Within r2SCAN, NaAg2AlF6 (space group R-3) is found to have a net spin moment of 0.00 Bohr magnetons per atom.

Within r2SCAN, YFe3 (space group R-3m) is found to have a net spin moment of 1.62 Bohr magnetons per atom. In the lab, it shows a saturation moment per atom of 1.25 μB.

Within r2SCAN, calcium carbonate (space group P321) is found to have a net spin moment of 0.00 Bohr magnetons per atom.

Be2OF2 (space group P-6m2) was studied in r2SCAN, where its net spin moment equals 0.00 Bohr magnetons per atom.

Within HSE06, KSbB2O6 (space group Cc) is found to have a net spin moment of 0.00 Bohr magnetons per atom.

ReTeCl (space group P-1) was studied in r²SCAN+rVV10, where its net spin moment equals 0.00 Bohr magnetons per atom.

lithium iron arsenate (space group Pc) was studied in r²SCAN+U (remark: the magnetic order is undecided), where its net spin moment equals 0.00 Bohr magnetons per atom.

Within r2SCAN, MgTi(BO3)2 (space group R-3) is found to have a net spin moment of 0.00 Bohr magnetons per atom.